Calculated properties

otherwise clean silicon (001)-2×1 surface with one carbon atom just beneath the site, reaction SiH3* → SiH2* + H* (decomposition of an adsorbed fragment; the group's H moves to a surface Si atom that is three or more bonds from its site, and its Si atom bonds to a surface Si atom that is two bonds from its site) at the two atoms of one dimer (Si-SiH3 and Si-H), A = 2.36 nm² per surface cell / RPBE//r2SCAN+rVV10 (remark: r2SCAN+rVV10 missed its lab check on barriers; a state with two lone dangling bonds may have a lower, spin-polarized form; the path was followed in a higher electronic state) / forward activation energy: 1.11 eV / energy barrier of the reverse step: 1.95 eV